Hf5Fe2Au (space group I4/mcm), neutral Fe on the Au site (Fe_Au), 32-atom host supercell
functional: GGA-PBEsol
density of states within about 0.4 eV of the Fermi energy: 0.954 states/eV per atom

TiIr2Ga (space group P4/mmm), Sn replacing Ga (Sn_Ga), substitution level 1/8
functional: optB88-vdW
density of states within about 0.4 eV of the Fermi energy: 0.630 states/eV per atom

Co2PtNi2Al5 (space group P4mm), neutral Al monovacancy (V_Al) (next to 5 Al, 4 Co and 4 Pt), 40-atom host supercell
functional: GGA-PBEsol
density of states within about 0.4 eV of the Fermi energy: 0.440 states/eV per atom

Ta2Mo6Se15Cl (space group Cm)
functional: MS0
density of states within about 0.4 eV of the Fermi energy: 0.350 states/eV per atom

SrZnGa2Sn (space group Imm2), neutral native Sn interstitial (Sn_i), 25-atom host supercell
functional: r²SCAN+rVV10
density of states within about 0.4 eV of the Fermi energy: 0.283 states/eV per atom

Ba4Ru3O10 (space group Cmce), Bi replacing Ru (Bi_Ru) (site 1 of 2), substitution level 1/6
functional: HSE
density of states within about 0.4 eV of the Fermi energy: 0.049 states/eV per atom
degree of spin polarisation around EF: -86.00 %
M_tot per cell: 9 μ_B
maximum atom-resolved spin moment: 1.588 μ_B

TiNbZn4 (space group F-43m), neutral B interstitial (B_i), 24-atom host supercell
functional: vdW-DF3-opt2
density of states within about 0.4 eV of the Fermi energy: 0.753 states/eV per atom

NaCl-type NpAs
functional: vdW-DF2
density of states within about 0.4 eV of the Fermi energy: 2.082 states/eV per atom
degree of spin polarisation around EF: 86.80 %
maximum atom-resolved spin moment: 3.647 μ_B
experimental value: ordered moment = 2.5 μB (for Np, 4.2 K)

TaMo5Mn2Ru4 (space group I4mm)
functional: r²SCAN+rVV10
density of states within about 0.4 eV of the Fermi energy: 1.067 states/eV per atom

VSnS4 (space group P21/c)
functional: GGA-PBEsol
density of states within about 0.4 eV of the Fermi energy: 0.500 states/eV per atom
degree of spin polarisation around EF: 25.04 %
maximum atom-resolved spin moment: 1.143 μ_B

Ti2AlC MAX phase, Pt replacing Ti (Pt_Ti), Pt doping level: 25%
functional: HSEsol
density of states within about 0.4 eV of the Fermi energy: 0.356 states/eV per atom

YPdAs2 (space group C2/m), neutral H interstitial (H_i), 32-atom host supercell
functional: LDA
remark: doubtful: the cells may differ in a second way, such as a distortion that only some of them made, so their differences needn't come from the stated change
density of states within about 0.4 eV of the Fermi energy: 0.561 states/eV per atom

Ba2Sr3InGa5 (space group P-6m2), Zn substituting for Ga (3-fold site), 1 in 20
functional: LDA
density of states within about 0.4 eV of the Fermi energy: 0.560 states/eV per atom

Mg4Au2Zn (space group R-3m), In replacing Zn (In_Zn), substitution level 1/7
functional: HSE
density of states within about 0.4 eV of the Fermi energy: 0.251 states/eV per atom

AgCu4In (space group F-43m), neutral Ag monovacancy (V_Ag), 24-atom host supercell
functional: r²SCAN+D3(BJ)
density of states within about 0.4 eV of the Fermi energy: 0.343 states/eV per atom

V3S5 (space group P1)
functional: LDA
density of states within about 0.4 eV of the Fermi energy: 0.591 states/eV per atom
degree of spin polarisation around EF: 22.47 %
maximum atom-resolved spin moment: 2.054 μ_B